Calculated properties

- Y2Rh3Si [R-3m]: r2SCAN meta-GGA volume 17.2 Å³/atom
- RbLiCu2S3 [Ama2]: r2SCAN meta-GGA volume 20.0 Å³/atom
- LaNi2Al3 [P6/mmm]: r2SCAN meta-GGA net moment 0.00 μB/atom
- Lu3BO6 [Cmc2_1]: r2SCAN meta-GGA energy of formation -3.53 eV/atom
- CuAl2O4 (copper aluminate) [I4_1/amd]: r2SCAN meta-GGA net moment 0.00 μB/atom
- RbTaO3 [Cmcm]: r2SCAN meta-GGA net moment 0.00 μB/atom
- NaGdBr4 [P-1]: r2SCAN+rVV10 (remark: the crystal is unstable) oxidation limit against Na 3.49 V, reduction limit against Na 1.31 V, width of the voltage window against Na 2.18 V
- Ca2FeH6 [Fm-3m]: DFT (PBE) energy of formation -0.54 eV/atom
- Li2ZrS3 [C2/m]: DFT (PBE) calculated least direct gap 1.32 eV
- EuIrGa [Pnma]: r2SCAN meta-GGA net moment 2.31 μB/atom
- ScHfCo6B4 [P6/mmm]: r2SCAN meta-GGA net moment 0.00 μB/atom
- RbMnCoH6 [Imma]: r2SCAN meta-GGA energy of formation -0.13 eV/atom